Simulation summary

| formula | space group | functional | result |
|---|---|---|---|
| SrCa | #187 | r2SCAN+rVV10 | adhesion energy per unit area on α-Al2O3(0001) calculated with r2SCAN+rVV10 1.70 J m-2; wetting ratio W_a/W_c on α-Al₂O₃(0001) from r2SCAN with rVV10 dispersion 1.7 |
| CaCuGe2 | #63 | r2SCAN+rVV10 | adhesion energy per unit area on α-Al2O3(0001) calculated with r2SCAN+rVV10 1.52 J m-2 |
| KBaHg6 | #187 | r2SCAN+rVV10 | adhesion energy per unit area on α-Al2O3(0001) calculated with r2SCAN+rVV10 1.24 J m-2; wetting ratio W_a/W_c on α-Al₂O₃(0001) from r2SCAN with rVV10 dispersion 1.2 |